| compound | space group | system | observed | method | remark | vacuum work function [eV] |
|---|---|---|---|---|---|---|
| ReGe2(100) surface | C2/m | 16.0 Å film | - | r2SCAN+D3(BJ) | - | 4.71 |
| HfSiTe | - | 2D slab, under +0.5% of biaxial strain in its plane | - | WC | doubtful | 4.63 |
| NbW2Mo3 | Amm2 | (010) surface, 4.5 Å film | - | GGA-PBE | - | 4.46 |
| FeMo2(11-20) surface | P-3m1 | 8.7 Å film | - | GGA-PBEsol | - | 4.76 |
| gamma-MoC | P-6m2 | (11-20) surface, 7.3 Å film | MoC (phase not stated): work function = 3.8 eV | LDA | - | 4.68 |
| CuZnAl4 | I422 | (100) surface, 6.2 Å film | - | GGA-PBEsol | - | 4.40 |
| PdSn4 | - | film with its surfaces parallel to the (110) planes, about 8 Å thick | - | r²SCAN | - | 4.28 |
| CrB-type VB | Cmcm | (001) surface, 7.4 Å film | - | r²SCAN | - | 3.98 |
| InTe | - | film with its surfaces parallel to the (110) planes, about 11 Å thick, with Cd for the outermost In | - | GGA-PBEsol | - | 4.15 |
| B2 PtAl(110) surface | Pm-3m | 6.6 Å film | - | GGA-PBE | - | 4.70 |
| TiAl2(100) surface | Cmmm | 7.9 Å film | - | GGA-PBE | - | 4.21 |
| ordered W0.5Mo0.5Si2 | - | film with its surfaces parallel to the (010) planes, about 8 Å thick ({001} on the underlying tetragonal axes), with Al for the outermost Si | - | RPBE | - | 3.09 |